compound, space group, case, method, remark, calculated band gap [eV], experimental value
Cd5 S1 Te5 Zn1, "Pmm2, no. 25", -, HSE, -, 1.49, -
Hg2Zn3Se4Te, R3m, -, SOGGA, -, 0.00, -
indium nitride InN, -, [11-20]–[1-100] shear strain: +1.5%, PBE0, -, 1.34, "unstrained InN (wurtzite, P63mc): band gap = 0.69 eV (0 K)"
lutetium fluoride LuF3, "P63/mmc, no. 194", -, HSE, doubtful: two programs disagree under PBEsol, 9.75, -
Ge1 In2 S1, "Cm, no. 8", -, r²SCAN, -, 0.00, -
Br1 Cl1 F1 H3 Pb1, "Pnma, no. 62", -, HISS, -, 4.70, -
C4H24Cl2N8NiO8S4, "P-1, no. 2", -, r2SCAN+rVV10, -, 2.69, -
indium titanium nickel selenide InTi4NiSe8, "F-43m, no. 216", -, HSE, -, 0.00, -
zirconium telluride Zr5Te4, "I4/m, no. 87", -, OFR2, -, 0.00, -
Hf1 Se1 Sn1 Te3, "Pm, no. 6", -, r²SCAN, -, 0.00, -
CrPS2, C2/m, -, HSE, -, 0.00, -
intermetallic MgSc5Cu3Ni3, "Imm2, no. 44", -, HSE12s, -, 0.00, -
stannite Cu2ZnSnS4, -, -, HSE, -, 1.32, -
Al4 As6 B1 In1, "Cm, no. 8", -, HSE, -, 0.97, -
C7H5NS5, "P-1, no. 2", -, HSE06+D3(BJ), -, 1.76, -
paramontroseite VO2, -, "biaxial ε∥ = -0.8%, (010) plane", PBEsol+DMFT, -, 0.00, unstrained VO2 (monoclinic): band gap = 0.7 eV (semiconducting phase below 67 C)
Hg3 Mg1 Se2 Te2, "Cmm2, no. 35", -, r2SCANh, -, 0.68, -
Lu1 O1 Si1, "R-3m, no. 166", -, HSE, -, 1.29, -
O1 P1 Ru1 Y1, "P4/nmm, no. 129", "biaxial ε∥ = +1%, (001) plane", HISS, -, 0.00, -
Mo4Ag, I4/m, -, rev-vdW-DF2, -, 0.00, -
cesium manganese fluoride Cs2MnF6, "P-3m1, no. 164", "biaxial ε∥ = +1%, (0001) plane", DFT-LDA, -, 2.17, -
palladium telluride Pd3Te8, "R-3, no. 148", at a pressure of 8 GPa, HSE, -, 0.00, -
BaCuBiS3, P21/m, +0.75% uniaxial strain along [010], AM05, -, 0.87, -
ZrTiIr4Cu2, P4/mmm, +2% biaxial strain in the (100) plane, GGA-PBEsol, -, 0.00, -